{"formula": "MnP-type cobalt monophosphide", "xc": "r2SCAN+D4", "C33 [GPa]": 337, "C44 [GPa]": 112, "C66 [GPa]": 126}
{"formula": "rock-salt CsH", "sg": "Fm-3m", "measured": "band gap 4.4 eV (at zero pressure)", "xc": "r2SCAN0", "theoretical band gap E_g [eV]": 4.13}
{"formula": "CuHg(SeO3)2", "sg": "P21/c", "xc": "DFT-PBEsol", "remark": "in its own antiferromagnetic order", "total magnetic moment per atom [μ_B/atom]": 0.00}
{"formula": "Pr2Te4O11", "sg": "C2/c", "xc": "r2SCANh", "remark": "4f levels left out", "theoretical band gap E_g [eV]": 4.63}